Within rev-vdW-DF2//r2SCAN+rVV10, the reaction [C4H9O3P]H* + MoCl5 → [C4H9O3P]MoCl4* + HCl at a full inhibitor layer of butylphosphonic acid (bound by BuPO3H2 → PC4H10O3* + ½ H2; 5.2 per nm²) on bare cubic TaN(100), distorted (1.54 nm² cell) (remark: not checked against measurements; the ideal slab's distortion is peculiar to this cell) is found to have a transition-state energy (relative to the separated reactants) of 1.39 eV, a reaction energy (from the separated reactants to the adsorbed products) of 1.38 eV and a reaction energy (from the separated reactants to the separated products) of 0.49 eV.
Within optB88-vdW//r2SCAN+rVV10, the reaction HfCl4 → HfCl3* + Cl* at a full inhibitor layer of phenylphosphonic acid (bound by PhPO3H2 → PC6H6O3* + ½ H2; 2.0 per nm²) on pristine W(110) (1.48 nm² cell) (remark: not checked against measurements) is found to have a transition-state energy (relative to the separated reactants) of -0.56 eV, an activation barrier (from the adsorbed state) of 0.77 eV, a shift of the transition-state energy by the inhibitor (inhibited less uninhibited surface, each at its best site) of 1.88 eV and a reaction energy (from the separated reactants to the adsorbed products) of -1.03 eV.
Within optB88-vdW//r2SCAN+rVV10, the reaction Mn(EtCp)2 → C14H17Mn* + H* (by C-H scission, on the surface's metal atoms; Mn(EtCp)2 = bis(ethylcyclopentadienyl)manganese) on bare TiN(100) (1.16 nm² cell) (remark: r2SCAN+rVV10 missed its lab check on barriers; crowded by its periodic images; the gas's spin state is unsure) is found to have a transition-state energy (relative to the separated reactants) of -2.15 eV.
The reaction O-H* + HfCl4 → O-HfCl3* + HCl at a full inhibitor layer of butylphosphonic acid (bound by BuPO3H2 + OH* → PC4H10O3* + H2O; 1.4 per nm²), less one molecule per cell, on a-WO3 surface (4.1 OH nm⁻²) representing the native oxide of tungsten (1.46 nm² cell) was studied in ωB97M-V//r2SCAN+rVV10 (remark: not checked against measurements; one patch of a glass that a learned potential made), where its transition-state energy (relative to the separated reactants) equals -0.53 eV, its activation barrier (from the adsorbed state) equals 0.70 eV, its shift of the transition-state energy by the inhibitor (inhibited less uninhibited surface, each at its best site) equals 0.18 eV, its reaction energy (from the separated reactants to the adsorbed products) equals -1.05 eV and its reaction energy (from the separated reactants to the separated products) equals -0.99 eV.